Simulation summary

Task: estimate the r2SCAN, of the electrons alone result for Li3BiSe2Br2 (P3m1).
Answer: optical birefringence 0.648 and index of refraction (n) 2.362